| crystal | system | functional | remark | ¹⁷O quadrupolar coupling constant C_Q [MHz] | quadrupole asymmetry parameter η |
|---|---|---|---|---|---|
| amorphous InGaZnO4 (cooled at 3 K/ps) | O atom (bonded to 1 In, 2 Ga and 1 Zn; 2.18 Å from the defect) at an O vacancy (charge +2; the missing O was bonded to 1 In, 1 Ga and 2 Zn; nearest metals Zn at 1.8 Å, Zn at 1.8 Å, Ga at 2.7 Å, In at 3.0 Å and Zn at 3.0 Å) | r2SCAN meta-GGA | such values missed their lab check; a learned potential made the glass; includes a lasting rearrangement of the glass | -3.16 | 0.88 |